Calculated properties

Within r2SCAN molecular dynamics, the recoil ejection of Mg from the surface of bare MgO(100) surface (Mg atom 0.04 Å below the topmost atom, with 5 Mg-O bonds to the surface, 12.64 eV recoil along the outward surface normal, 1.41 nm² cell, 0 K, single trajectory) is found to have a kinetic energy of the Mg along the normal (at 5.45 fs) of 11.71 eV, a kinetic energy of the Mg along the normal (at 11.26 fs) of 9.57 eV, a kinetic energy of the Mg along the normal (at 16.7 fs) of 7.25 eV, a kinetic energy of the Mg along the normal (at 24.54 fs) of 4.43 eV, a kinetic energy of the Mg along the normal (at 34.73 fs) of 2.63 eV and a kinetic energy of the Mg along the normal (at 45.5 fs) of 1.66 eV.